First-principles data

## MgRuGe2O6 (C2/m)
MACE-MPA-0 (machine-learned potential) results
formation energy: -1.5 eV/atom

## monoclinic ZnCdMgS₃ (Cm)
HSE06 results
formation energy: -1.1 eV/atom

## orthorhombic HgNa₂Br₄ (Cmmm)
LDA results
formation energy: -1.4 eV/atom

## tetragonal SnZn₆Nb (P4/mmm)
rMS-RPBEl results
remark: doubtful: it includes the strain energy of another functional's geometry
formation energy: 0.0 eV/atom

## cubic WRbCs₂Br₆ (Fm3̄m)
r2SCAN results
formation energy: -1.4 eV/atom

## orthorhombic GaSc₂Y₂N₅ (Immm)
PBEsol results
formation energy: -1.5 eV/atom

## hexagonal Nb₅CN₄ (P6̄m2)
MACE-MPA-0 (machine-learned potential) results
formation energy: -0.9 eV/atom

## monoclinic Pb₃MgS₄ (C2/m)
PET-OMat-S (machine-learned potential) results
formation energy: -0.7 eV/atom